Computed values

ThCd16Ge15As32 [P-4]
functional: HSEsol
formation energy: -0.14 eV per atom